{"formula": "amorphous InGaZnO4 of low density (4.75 g/cm³)", "case": "O atom (bonded to 1 In, 1 Ga and 1 Zn; 2.87 Å from the defect) at an O vacancy holding two H (charge 0; as two H on metals; the missing O was bonded to 2 In and 1 Ga; nearest metals Ga at 1.9 Å, In at 2.3 Å, In at 2.3 Å, In at 3.5 Å and Zn at 4.0 Å)", "xc": "LAK on r²SCAN geometries", "remark": "such values missed their lab check; a learned potential made the glass; the sign means little, as η is near 1", "¹⁷O quadrupole coupling constant (C_Q) [MHz]": -4.37}